DFT results

With r²SCAN+U+rVV10, we obtain for V$_{2}$Cu$_{5}$O$_{10}$ [P$\bar{1}$] (remark: the magnetic order is undecided) a net magnetization of 0.00 Bohr magnetons per atom.
With r²SCAN+rVV10, we obtain for Zn$_{2}$Ca$_{3}$Li$_{2}$P$_{4}$ [P$\bar{3}$m1] a net magnetization of 0.00 Bohr magnetons per atom.
With r2SCAN, we obtain for W$_{2}$BaTeO$_{9}$ [P2$_{1}$] a net magnetization of 0.00 Bohr magnetons per atom.
Calculations on Be$_{4}$MgTe$_{5}$ [I$\bar{4}$m2] with r²SCAN+rVV10 yield a net magnetization of 0.00 Bohr magnetons per atom.
Calculations on Ni$_{12}$Mn$_{3}$Sb [Im$\bar{3}$m] with r2SCAN yield a net magnetization of 1.10 Bohr magnetons per atom.
Calculations on FeMnSi [P3m1] with r2SCAN (remark: the magnetic order is undecided) yield a net magnetization of 0.33 Bohr magnetons per atom.
With r2SCAN, we obtain for Zn$_{5}$Mn [P$\bar{6}$2m] (remark: the magnetic order is undecided) a net magnetization of 0.64 Bohr magnetons per atom.
With PBEsol, we obtain for Nb$_{2}$TaB$_{4}$ [Immm] a net magnetization of 0.00 Bohr magnetons per atom.
With r2SCAN, we obtain for CaCN2 [R-3m] a net magnetization of 0.00 Bohr magnetons per atom.
With r²SCAN+rVV10, we obtain for Pd2Te3 [R-3m] a net magnetization of 0.00 Bohr magnetons per atom.
With r2SCAN, we obtain for matlockite-type barium fluoroiodide [P4/nmm] a net magnetization of 0.00 Bohr magnetons per atom.
Calculations on CuGd$_{3}$O$_{6}$ [Ia$\bar{3}$] with r²SCAN+rVV10 yield a net magnetization of 1.90 Bohr magnetons per atom.
Calculations on Th$_{4}$As$_{3}$S [P2/c] with r2SCAN yield a net magnetization of 0.00 Bohr magnetons per atom.
With r2SCAN, we obtain for TaZrSe$_{4}$ [P2/m] a net magnetization of 0.00 Bohr magnetons per atom.
Calculations on Al$_{2}$Ga$_{2}$Ce [I4/mmm] with r2SCAN (remark: the magnetic order is undecided) yield a net magnetization of 0.24 Bohr magnetons per atom.
With PBEsol, we obtain for GaSiO$_{3}$ [P$\bar{3}$1m] a net magnetization of 0.00 Bohr magnetons per atom.
With r²SCAN+rVV10, we obtain for orthorhombic palladium diselenide [Pbca] a net magnetization of 0.00 Bohr magnetons per atom.
With r2SCAN, we obtain for AgBa$_{3}$N [P6$_{3}$/mmc] a net magnetization of 0.00 Bohr magnetons per atom.
Calculations on Ir$_{2}$PrB$_{2}$ [Fddd] with r2SCAN (remark: 4f moments left out) yield a net magnetization of 0.00 Bohr magnetons per atom.
Calculations on In$_{3}$Cu$_{2}$Sr$_{3}$ [Cmcm] with r2SCAN yield a net magnetization of 0.00 Bohr magnetons per atom.
With r²SCAN+rVV10, we obtain for CuLa$_{2}$CsSe$_{4}$ [Cmcm] a net magnetization of 0.00 Bohr magnetons per atom.
With HSE06, we obtain for ordered Rb$_{0.75}$Na$_{0.25}$NbP$_{2}$O$_{8}$ [P1] a net magnetization of 0.00 Bohr magnetons per atom.
Calculations on AlMgLa$_{3}$S$_{7}$ [P6$_{3}$] with r2SCAN yield a net magnetization of 0.00 Bohr magnetons per atom.
Calculations on Sn$_{3}$InTe$_{4}$ [P4/mmm] with r²SCAN+rVV10 yield a net magnetization of 0.00 Bohr magnetons per atom.
With HSE06, we obtain for LiNiSbO4 [P4122] a net magnetization of 0.00 Bohr magnetons per atom.
With BEEF-vdW, we obtain for gadolinium pyrosilicate (Gd$_{2}$Si$_{2}$O$_{7}$) [P2$_{1}$/c] (remark: the magnetic order is undecided) a net magnetization of 0.00 Bohr magnetons per atom.
With rev-vdW-DF2, we obtain for ordered Sb$_{2}$Te$_{1.5}$Se$_{1.5}$ [R3m] a net magnetization of 0.00 Bohr magnetons per atom.
With r2SCAN, we obtain for AlZnON [P3m1] a net magnetization of 0.00 Bohr magnetons per atom.
Calculations on LaSbS3 [P21/c] with r²SCAN+D4 yield a net magnetization of 0.00 Bohr magnetons per atom.
Calculations on Bi$_{3}$TlCs$_{4}$ [P2$_{1}$/c] with r²SCAN+rVV10 yield a net magnetization of 0.00 Bohr magnetons per atom.
Calculations on NiV2O6 [P-1] with r2SCAN yield a net magnetization of 0.00 Bohr magnetons per atom.
Calculations on MgLa$_{2}$GeO$_{6}$ [P2$_{1}$/c] with HSE06 yield a net magnetization of 0.00 Bohr magnetons per atom.